TaMo7 (I4/mmm) / GGA-PBEsol / elastic stiffness coefficient c33 474.9 GPa / elastic stiffness coefficient c44 100.6 GPa / VRH Poisson's ratio 0.306 / polycrystalline P-wave velocity 6.169 km/s / transverse elastic wave velocity in the polycrystal 3.264 km/s / Debye temperature Θ_D from the average sound velocity 434.9 K
Rb2MnCl4Br2 (I4/mmm, tetragonal) / MN15-L / net spin moment 0.33 μB/atom
LaOsSi3 (I4mm) / WC / calculated band gap 0.00 eV
FeRhCoSi (F-43m, cubic), -1% [001] uniaxial strain / SCAN+rVV10 / net spin moment 1.38 μB/atom